Computed values

- tetragonal potassium orthovanadate(100) in I-42m, 11.1 Å thick layer: HISS EA 1.11 eV
- alpha-magnesium sesquicarbide(001), 9.3 Å thick layer: DFT (PBEsol) VBM depth below vacuum 3.69 eV
- tetragonal FeCoPd₂P₂ in P-4m2: AM05 DOS within ~0.4 eV of E_F 0.606 states/eV per atom
- orthorhombic CdHg₂Te₃ in Pmm2, neutral Cd vacancy, 24-atom host supercell, chemical potentials taken from the elemental phases: DFT (r2SCAN) formation enthalpy 2.44 eV